## CdI2-type HfTe$_{2}$
DFT (LDA) results
heat of formation: -0.8 eV atom⁻¹

## Hg$_{3}$S$_{2}$Se in Cc
PBEsol+D3 results
reflectivity at 589 nm: 33.35 %
refractive index at 589 nm: 3.338
k (589 nm): 1.102
refractive index at 193 nm: 2.192
k (193 nm): 1.324